1. MgZn4Al2 (No. 139): r²SCAN energy of formation 0.01 eV/atom
2. SrLa4Te5 (No. 12): r2SCAN+rVV10 band centre from the Fermi level (filled shells, Te 5p) -3.93 eV
3. AgCd3Hf3F20 (No. 176): r²SCAN hole mass (along c) 0.21 m_e
4. Ba3SbAs (No. 14): r2SCAN+rVV10 electron mass (at 10° from [101]) 0.80 m_e, electron mass (at 12° from [10−1]) 1.0 m_e, electron mass (along b) 2.1 m_e
5. PdPt4Cu4 (No. 139): r²SCAN colour CIELAB (L*) 84, colour CIELAB (a*) 3, colour CIELAB (b*) 6, colour CIELAB (C*) 7
6. LiAg2VO4 (No. 82): r²SCAN calculated band gap 1.78 eV
7. SrIn4Sn4 (No. 137): r²SCAN resistivity times mean free path along worst axis 69.1 ×10⁻¹⁶ Ω m²
8. Pt4AuP (No. 15): r²SCAN absorption of a small sphere in water (400 to 700 nm) 15 μm²/μm³, absorption of a small sphere in water (700 to 1350 nm) 5.2 μm²/μm³
9. Sr2TlN (No. 63): r2SCAN+rVV10 states at Fermi level with spin-orbit coupling 0.29 per eV per atom
10. CaAg6Sn2 (No. 123): r²SCAN reflectance (450 nm) 57 %, reflectance (550 nm) 63 %, reflectance (633 nm) 61 %, reflectance (650 nm) 62 %
11. Ag3Cr2O8 (No. 64): HSE sizes of the largest moments within atomic spheres (Ag) 0.27 μB, sizes of the largest moments within atomic spheres (O) 0.10 μB
12. Fe2TiIn (No. 123): r²SCAN plasma frequency 4.57 eV, rms Fermi velocity 3.83 ×10⁵ m/s, resistivity times mean free path 11.1 ×10⁻¹⁶ Ω m², lowest plasma frequency 4.07 eV, highest plasma frequency 5.42 eV, resistivity times mean free path along best axis 9.01 ×10⁻¹⁶ Ω m²
13. Sc5Al2Bi2 (Cmce): r²SCAN plasma frequency 1.69 eV, rms Fermi velocity 2.14 ×10⁵ m/s, resistivity times mean free path 39.3 ×10⁻¹⁶ Ω m², lowest plasma frequency 0.79 eV, highest plasma frequency 2.03 eV, resistivity times mean free path along best axis 26.7 ×10⁻¹⁶ Ω m²
14. Ti8Al4CN3 (No. 164): r²SCAN field gradient Vzz (C) 0.37 ×10²¹ V/m², field gradient's asymmetry (C) 0.00
15. Cs2Pa2Se5 (No. 64): r2SCAN+rVV10 energy above hull 0.0 meV/atom, cohesive energy 4.87 eV/atom, density 6.70 g/cm³, formation energy with spin-orbit coupling -1.671 eV/atom
16. SrCaRhP (No. 38): r²SCAN plasma frequency 1.23 eV, rms Fermi velocity 2.83 ×10⁵ m/s, resistivity times mean free path 98.1 ×10⁻¹⁶ Ω m², lowest plasma frequency 0.87 eV, highest plasma frequency 1.62 eV, resistivity times mean free path along best axis 59.0 ×10⁻¹⁶ Ω m²